First-principles data

Within DFT-r2SCAN, the (110) surface of SnGe3 [Pmm2] (10.6 Å film, hydrogen-capped) is found to have a film thickness t between the outermost non-hydrogen atom centers of 9.449 Å and a smallest separation between two non-hydrogen atoms of 2.432 Å.